Formula	System	Theory	Remark	Result
amorphous In-Ga-Zn oxide (In:Ga:Zn = 1:4:1)	Ga atom (bonded to 4 O; 3.45 Å from the defect) at an O vacancy (charge +2; the missing O was bonded to 2 Ga and 1 Zn; nearest metals Ga at 2.3 Å, Zn at 2.4 Å, Ga at 2.6 Å, Ga at 3.5 Å and Ga at 3.6 Å)	HSE06 on r2SCAN geometries	such values missed their lab check; a learned potential made the glass	gallium-71 quadrupolar coupling C_Q -21.0 MHz
Ga$_{2}$O$_{3}$ in the amorphous phase	Ga atom (bonded to 5 O; 3.06 Å from the defect) at interstitial H (charge -1; as a hydroxyl; nearest metals Ga at 2.5 Å, Ga at 2.6 Å, Ga at 3.1 Å, Ga at 3.1 Å and Ga at 3.2 Å)	LAK on r2SCAN geometries	such values missed their lab check; a learned potential made the glass; metals trap two of the electrons; includes a lasting rearrangement of the glass	gallium-71 quadrupolar coupling C_Q -20.6 MHz
amorphous In-Ga-Zn oxide (In:Ga:Zn = 2:3:1)	Ga atom (bonded to 4 O; to 5 O without the defect; 3.66 Å from the defect) at interstitial H (charge +1; as a hydroxyl; nearest metals Ga at 2.3 Å, In at 2.6 Å, In at 2.7 Å, In at 2.9 Å and In at 2.9 Å)	LAK on r2SCAN geometries	such values missed their lab check; a learned potential made the glass	gallium-71 quadrupolar coupling C_Q 19.8 MHz
amorphous In-Ga oxide (In:Ga = 1:5)	Ga atom (bonded to 4 O; to 5 O without the defect; 3.48 Å from the defect) at an O vacancy (charge +2; the missing O was bonded to 1 In and 2 Ga; nearest metals Ga at 2.1 Å, Ga at 2.3 Å, In at 2.4 Å, Ga at 3.1 Å and Ga at 3.2 Å)	LAK on r2SCAN geometries	such values missed their lab check; a learned potential made the glass; includes a lasting rearrangement of the glass	gallium-71 quadrupolar coupling C_Q 33.9 MHz
amorphous gallium-zinc oxide (1:2 Ga:Zn)	Ga atom (bonded to 4 O; 3.43 Å from the defect) at interstitial H (charge -1; as a hydroxyl; nearest metals Ga at 2.4 Å, Ga at 2.6 Å, Zn at 2.6 Å, Zn at 2.8 Å and Zn at 3.0 Å)	HSE06 on r2SCAN geometries	such values missed their lab check; a learned potential made the glass; metals trap two of the electrons, and in HSE06 such forms are almost never as stable as charge +1	gallium-71 quadrupolar coupling C_Q 19.6 MHz
amorphous In-Ga-Zn-O (In:Ga:Zn = 1:1:2)	Ga atom (bonded to 4 O; 3.70 Å from the defect) at an O vacancy (charge 0; the missing O was bonded to 2 In and 1 Ga; nearest metals Ga at 1.5 Å, In at 1.7 Å, In at 2.2 Å, Ga at 3.3 Å and Ga at 3.5 Å)	r2SCAN meta-GGA	such values missed their lab check; a learned potential made the glass	gallium-71 quadrupolar coupling C_Q -13.8 MHz; η$_{Q}$ 0.85
amorphous gallium-zinc oxide (5:1 Ga:Zn)	Ga atom (neighbours O at 1.89, 1.90, 1.97 and 1.99 Å; H at 1.70 Å; nearest metal Zn at 2.76 Å; 1.7 Å from the defect) at an O vacancy with one H 2.4 Å away (charge -1; as H on metal; the missing O was bonded to 3 Ga; the metals nearest to the vacant site are Ga at 1.5 Å, Ga at 1.7 Å, Ga at 2.1 Å, Ga at 3.1 Å and Zn at 3.4 Å)	LAK on r2SCAN geometries	such values missed their lab check; a learned potential made the glass; metals trap two of the electrons	gallium-71 quadrupolar coupling C_Q 17.1 MHz; η$_{Q}$ 0.58
amorphous In-Ga-Zn-O (In:Ga:Zn = 3:2:1)	Ga atom (with a share of the trapped electrons; neighbours O at 1.92, 1.95 and 2.04 Å; nearest metal In at 2.70 Å; 4.02 Å from the defect) at interstitial H (charge -1; as a hydroxyl; nearest metals Ga at 2.3 Å, In at 2.3 Å, In at 2.6 Å, In at 2.9 Å and Ga at 2.9 Å)	LAK on r2SCAN geometries	such values missed their lab check; a learned potential made the glass; it may ionize in a larger cell; metals trap two of the electrons, and in HSE06 such forms are almost never as stable as charge +1	gallium-71 quadrupolar coupling C_Q -20.9 MHz; η$_{Q}$ 0.72
amorphous Ga-Zn oxide (Ga:Zn = 2:1)	Ga atom (bonded to 4 O; to 5 O without the defect; 3.35 Å from the defect) at interstitial H (charge +1; as a hydroxyl; nearest metals Ga at 2.3 Å, Ga at 2.4 Å, Ga at 2.6 Å, Ga at 3.3 Å and Ga at 3.3 Å)	LAK on r2SCAN geometries	such values missed their lab check; a learned potential made the glass; the sign means little, as η is near 1	gallium-71 quadrupolar coupling C_Q -19.7 MHz
amorphous In-Ga-Zn-O (In:Ga:Zn = 10:1:1)	Ga atom (bonded to 5 O; 1.35 Å from the defect) at an O vacancy (charge +2; the missing O was bonded to 2 In and 1 Ga; nearest metals Ga at 1.3 Å, In at 2.4 Å, In at 2.5 Å, Zn at 2.9 Å and In at 3.3 Å)	HSE06 on r2SCAN geometries	such values missed their lab check; a learned potential made the glass; includes a lasting rearrangement of the glass	gallium-71 quadrupolar coupling C_Q -20.3 MHz
amorphous gallium-zinc oxide (1:1 Ga:Zn)	Ga atom (bonded to 4 O; 3.83 Å from the defect) at an O vacancy holding one H (charge +1; as H on metal; the missing O was bonded to 2 Ga and 1 Zn; nearest metals Ga at 1.8 Å, Ga at 1.9 Å, Zn at 2.6 Å, Zn at 2.9 Å and Ga at 3.3 Å)	r2SCAN meta-GGA	such values missed their lab check; a learned potential made the glass	gallium-71 quadrupolar coupling C_Q 9.4 MHz; η$_{Q}$ 0.87
amorphous indium-gallium oxide (2:1 In:Ga)	Ga atom (bonded to 4 O; 3.62 Å from the defect) at an O vacancy holding one H (charge +1; as H on metal; the missing O was bonded to 4 In; nearest metals In at 2.2 Å, In at 2.2 Å, In at 2.5 Å, In at 2.6 Å and Ga at 3.6 Å)	HSE06 on r2SCAN geometries	such values missed their lab check; a learned potential made the glass	gallium-71 quadrupolar coupling C_Q 21.6 MHz
amorphous In-Ga-Zn-O (In:Ga:Zn = 1:3:6)	Ga atom (bonded to 5 O; 3.53 Å from the defect) at an O vacancy holding one H (charge -1; as H on metal; the missing O was bonded to 1 In, 1 Ga and 2 Zn; nearest metals Zn at 1.5 Å, Ga at 1.7 Å, Zn at 2.0 Å, In at 2.6 Å and Ga at 3.5 Å)	LAK on r2SCAN geometries	such values missed their lab check; a learned potential made the glass; metals trap two of the electrons, and in HSE06 such forms are almost never as stable as charge +1	gallium-71 quadrupolar coupling C_Q 25.5 MHz
amorphous In-Ga-Zn oxide (In:Ga:Zn = 3:1:1)	Ga atom (bonded to 4 O; 3.75 Å from the defect) at an O vacancy (charge +2; the missing O was bonded to 3 In and 1 Zn; nearest metals Zn at 2.1 Å, In at 2.3 Å, In at 2.4 Å, In at 2.6 Å and Ga at 3.8 Å)	r2SCAN meta-GGA	such values missed their lab check; a learned potential made the glass	gallium-71 quadrupolar coupling C_Q 30.8 MHz; η$_{Q}$ 0.37
amorphous In-Ga-Zn-O (In:Ga:Zn = 1:2:1)	Ga atom (bonded to 4 O; 2.94 Å from the defect) at an O vacancy holding two H (charge +2; as one H on metal and a hydroxyl; the missing O was bonded to 2 Ga and 1 Zn; nearest metals Ga at 1.7 Å, Zn at 2.1 Å, Ga at 2.9 Å, Ga at 3.1 Å and Zn at 3.3 Å)	HSE06 on r2SCAN geometries	such values missed their lab check; a learned potential made the glass; includes a lasting rearrangement of the glass	gallium-71 quadrupolar coupling C_Q -17.2 MHz
amorphous In-Ga-Zn-O (In:Ga:Zn = 4:1:1)	Ga atom (bonded to 5 O; 2.71 Å from the defect) at interstitial H (charge +1; as a hydroxyl; nearest metals Ga at 2.7 Å, Ga at 2.7 Å, In at 2.8 Å, In at 2.8 Å and In at 3.0 Å)	HSE06 on r2SCAN geometries	such values missed their lab check; a learned potential made the glass; the sign means little, as η is near 1	gallium-71 quadrupolar coupling C_Q 13.0 MHz
amorphous In-Ga oxide (In:Ga = 1:1)	Ga atom (bonded to 4 O at 1.79 to 1.94 Å), defect-free, quenched sample 6	LAK on r2SCAN geometries	such values missed their lab check; a learned potential made the glass	gallium-71 quadrupolar coupling C_Q -27.8 MHz
amorphous In-Ga-Zn-O (In:Ga:Zn = 2:1:1)	Ga atom (bonded to 4 O; to 5 O without the defect; 2.27 Å from the defect) at an O vacancy (charge +2; the missing O was bonded to 1 In, 2 Ga and 1 Zn; nearest metals Ga at 2.1 Å, Ga at 2.3 Å, In at 2.7 Å, Ga at 3.0 Å and Zn at 3.0 Å)	HSE06 on r2SCAN geometries	such values missed their lab check; a learned potential made the glass; includes a lasting rearrangement of the glass	gallium-71 quadrupolar coupling C_Q 27.0 MHz
InGaZnO$_{4}$ (amorphous, quench rate = 3 K/ps)	Ga atom (bonded to 4 O; 3.83 Å from the defect) at an O vacancy holding one H (charge -1; as H on metal; the missing O was bonded to 2 In and 1 Zn; nearest metals In at 1.8 Å, In at 1.9 Å, Zn at 2.2 Å, Ga at 3.3 Å and Zn at 3.5 Å)	LAK on r2SCAN geometries	such values missed their lab check; a learned potential made the glass; it may ionize in a larger cell; metals trap two of the electrons, and in HSE06 such forms are almost never as stable as charge +1	gallium-71 quadrupolar coupling C_Q -26.1 MHz
amorphous indium-gallium oxide (1:2 In:Ga)	Ga atom (bonded to 5 O; to 4 O without the defect; 2.43 Å from the defect) at interstitial H (charge +1; as a hydroxyl; nearest metals Ga at 2.3 Å, Ga at 2.4 Å, In at 2.5 Å, Ga at 3.0 Å and In at 3.0 Å)	HSE06 on r2SCAN geometries	such values missed their lab check; a learned potential made the glass	gallium-71 quadrupolar coupling C_Q -16.8 MHz
amorphous gallium-zinc oxide (1:5 Ga:Zn)	Ga atom (bonded to 4 O; 3.49 Å from the defect) at interstitial H (charge -1; as H on metal; nearest metals Zn at 1.6 Å, Zn at 1.7 Å, Zn at 3.1 Å, Zn at 3.5 Å and Ga at 3.5 Å)	LAK on r2SCAN geometries	such values missed their lab check; a learned potential made the glass; usually not the lowest form at this charge; includes a lasting rearrangement of the glass	gallium-71 quadrupolar coupling C_Q -16.9 MHz
amorphous indium-gallium oxide (3:1 In:Ga)	Ga atom (bonded to 5 O; 3.91 Å from the defect) at an O vacancy holding one H (charge +1; as H on metal; the missing O was bonded to 4 In; nearest metals In at 1.9 Å, In at 2.3 Å, In at 2.6 Å, In at 2.8 Å and In at 3.3 Å)	LAK on r2SCAN geometries	such values missed their lab check; a learned potential made the glass	gallium-71 quadrupolar coupling C_Q 22.8 MHz